Computed values

Formula; Theory; Remark; Result
Be5Au contact on ZnO (0001); r2SCAN with HSE06 band edges; this method failed its lab check; "Schottky barrier Φ_n -0.94 eV; Schottky barrier Φ_p 3.44 eV"
Ni (001)/Y2SiO5 (001) interface; r2SCAN+rVV10 with HSE06 band edges; -; Schottky barrier Φ_n 3.39 eV
LaRh2 (111) on MgB9N (0001); r2SCAN+rVV10; this method failed a lab check: work of separation; work of separation W_sep 3.48 J/m^2
largely disordered Pt3Y/a-HfO2 stack, interfacial oxygen 4.5 nm⁻²; r2SCAN; "a learned potential made the glass; this method failed its lab check"; WF_eff 5.133 eV
AgLaOS (102) on InP (110); r2SCAN+rVV10; -; "work of separation W_sep 0.82 J/m^2; smallest cross-interface atomic separation 2.23 Å; interfacial dipole -0.94 eV"
crystalline NbN/a-HfO2 stack, interfacial oxygen 7 nm⁻²; r2SCAN; a learned potential made the glass; Φ_m,vac (separated metal slab) 6.741 eV
ScIr on Si(111); r2SCAN with HSE06 band edges; this method failed its lab check; "Schottky barrier Φ_n 0.33 eV; Schottky barrier Φ_p 0.79 eV"
R-3 BaSnF6(11-20) on R-3 ZnGeO3(0001); r2SCAN+rVV10 with HSE06 band edges; -; "valence-band offset (film minus the substrate) -3.56 eV; conduction-band offset (film minus the substrate) -0.27 eV"